At the r2SCAN+rVV10 on rev-vdW-DF2 geometries level, an ordered monolayer of the carboxylic acid C13H23F3O2 (R-COOH → RCOO* + ½ H2, R = 12,12,12-trifluorododecyl) on clean Ru(0001) (surface density 3.97 molecules per nm², 1 in each cell) (remark: this kind of calculation missed its lab check; such changes were mostly too negative) shows a ΔΦ of -0.62 eV.
At the HSE06 on r2SCAN geometries level, an H atom (neighbours Ga at 1.56 Å (which has 4 O); nearest O at 2.55 and 2.58 Å) at interstitial H (charge -1; as H on metal; nearest metals Ga at 1.6 Å, Ga at 2.5 Å, Ga at 2.8 Å, Ga at 3.0 Å and Ga at 3.3 Å) in amorphous gallium-zinc oxide (5:1 Ga:Zn) (remark: such values missed their lab check, which had only other elements; a learned potential made the glass; usually not the lowest form at this charge) shows a NQCC C_Q for ²H of 0.073 MHz and an asymmetry parameter η of the electric field gradient tensor of 0.08.
According to HSE06, the Hf_Al defect in θ-aluminum oxide (C2/m) (most stable geometry for each charge state) (remark: not checked against measurements) has a defect relaxation volume for q = 0 of 12.0 Å3.
At the ωB97M-V//ωB97X-D3(BJ) level, the gas-phase oxidative addition IrCl(CO)2 + SiH4 → IrH(SiH3)Cl(CO)2 (remark: this method missed its lab check on transition metals' reaction enthalpies) shows a ΔrH(298 K) of -122.3 kJ/mol, a Gibbs free energy of reaction at 100 °C and 1 bar of -67.3 kJ/mol, a Gibbs free energy of reaction at 200 °C and 1 bar of -52.2 kJ/mol, a Gibbs free energy of reaction at 300 °C and 1 bar of -37.2 kJ/mol and a Gibbs free energy of reaction at 400 °C and 1 bar of -22.3 kJ/mol.
According to r2SCAN ΔSCF, an O atom (of a hydroxyl; neighbours Ga at 1.87 Å (which has 5 O), In at 2.10 Å (6 O); H at 0.995 Å; 1.0 Å from the defect) at interstitial H (charge +1; as a hydroxyl; nearest metals Ga at 2.3 Å, In at 2.6 Å, Ga at 2.6 Å, Zn at 2.7 Å and Ga at 2.9 Å) in amorphous InGaZnO4 (a-InGaZnO4) (remark: a learned potential made the glass; without the cell's charged background, about 0.2 eV higher per unit of positive charge) has a ΔEB(O 1s) with respect to the pristine-film O average of 1.51 eV.
According to transition-state theory on ωB97M-V//r2SCAN+rVV10, the reaction N-SiH2Cl* + NH3 → N-SiH2(NH2)* + HCl (co-reactant's ligand exchange; following N-H* + SiH2Cl2 → N-SiH2Cl* + HCl; the grafted Si is bonded to one NH of the surface) on β-Si3N4(0001) with 6.0 NH2 and 6.0 NH per nm² (1.50 nm² cell) (remark: r2SCAN+rVV10 missed its lab check on barriers; the products lie above the transition state) has a log10 of the surface reaction rate constant in s⁻¹, starting from the adsorbed state, at 300 °C of 7.1 and a log10 of the surface reaction rate constant in s⁻¹, starting from the adsorbed state, at 400 °C of 7.7.
According to HSE06, interstitial Ti in Si2ON2 (Cmc21) (remark: a lower state may be missing; less sure for a partly filled d or f shell; a charge may not be stable; the host's gap may be too narrow; this method missed its lab check) has a transition level ε(0/+1) measured from the VBM of 4.72 eV, a transition level ε(0/+1) measured down from the CBM of 1.87 eV, a transition level ε(-1/0) measured from the VBM of 4.77 eV and a transition level ε(-1/0) measured down from the CBM of 1.82 eV.
At the scalar-relativistic Hartree-Fock level, an isolated pair of neutral Al atoms (lowest electronic state found, relative to the separate atoms) (remark: not checked against measurements) shows an interaction energy ΔE_int at 0.8 Å of 107.2 eV, an interaction energy ΔE_int at 0.9 Å of 70.17 eV, an interaction energy ΔE_int at 1 Å of 48.34 eV, an interaction energy ΔE_int at 1.1 Å of 34.68 eV, an interaction energy ΔE_int at 1.2 Å of 25.57 eV and an interaction energy ΔE_int at 1.3 Å of 19.09 eV.
According to RPBE, the Σ59 (553)[1-10] symmetric tilt grain boundary in CsCl-type IrAl (remark: not checked against measurements) has an excess energy of the grain boundary per unit area of 1.213 J m⁻².
According to r2SCAN-D4//ωB97X-D3(BJ), gaseous IrF2(NH2) (name: amidodifluoroiridium) (remark: not checked against measurements) has a vertical ionization energy of 8.77 eV, an IP_ad of 8.66 eV, a vertical electron affinity EA_v of 0.82 eV, an adiabatic EA of 1.85 eV and an E(neutral) − E(anion) at the anion's equilibrium geometry of 2.38 eV.
According to HSE06, the La_Hf defect in orthorhombic ordered Hf0.5Zr0.5O2 (Cmmm) has a shortest La–O bond length, q = +1 of 2.23 Å, a lanthanum displacement from the lattice site in the +1 charge state of 0.59 Å, a shortest La–O bond length, q = 0 of 2.26 Å, a lanthanum displacement from the lattice site in the 0 charge state of 0.35 Å, a shortest La–O bond length, q = -1 of 2.29 Å and a lanthanum displacement from the lattice site in the -1 charge state of 0.12 Å.
At the LC-ωPBE level, a Ga dangling bond with two As and one O back-bond near the Al2O3/Ga-terminated GaAs(001) interface (0.8 Å into the GaAs from interface 1, the upper cation-terminated (001) face of GaAs against Al2O3, total charge 0, reaction: Ga• + HF → Ga-F + H) (remark: one path at one site in one model; the released atom ends up bonded, not free; an end point may not be fully relaxed; not checked against measurements) shows a forward reaction barrier of 0.11 eV, an activation energy of the reverse reaction of 1.30 eV and a ΔE = E_final − E_initial of -1.18 eV.